DFT results

hybrid DFT (HSE06) run on TiAuAl, (11-20) surface slab, ≈11 Å thick, Al → Ga substitution at the outermost Al sites finished: calculated VBM–CBM gap = 0.00 eV
rev-vdW-DF2 run on CaBSi (P-6m2) finished: electronic density of states near the Fermi level (within about 0.4 eV) = 0.316 states/eV per atom